First-principles data

* silver selenide Ag3Se2 (Fdd2, No. 43): DFT (r2SCAN) nearest neighbours (Ag–Se) 2.62 Å
* titanium vanadium nitride Ti4VN5 (C2/m, No. 12): DFT (r2SCAN) mean Bader charge (Ti) 1.86 e, mean Bader charge (V) 1.57 e, mean Bader charge (N) -1.81 e
* C3H8O6P2Zn (P2_1/c, No. 14): r2SCAN+rVV10 shifted to the HSE06 gap refractive index at long wavelengths 1.60, electronic permittivity 2.56, refractive index at 589 nm 1.61, birefringence at long wavelengths 0.010, birefringence at 589 nm 0.011, Abbe number 73
* La4Ir2Br (R-3m): r2SCAN+rVV10 states at the Fermi level 0.59 per eV per atom